DFT results

## tetragonal Al4Ca2InPt3 (space group P-4m2), zinc substitutional on indium, 1 of 4 replaced
DFT (LDA) results
D(E) averaged from about 0.4 eV below to about 0.4 eV above EF: 0.476 states/eV per atom

## Ta4GaTe4Se4 (space group F-43m), Ge substituting for Ga, 1 in 4
DFT-r2SCAN results
D(E) averaged from about 0.4 eV below to about 0.4 eV above EF: 0.586 states/eV per atom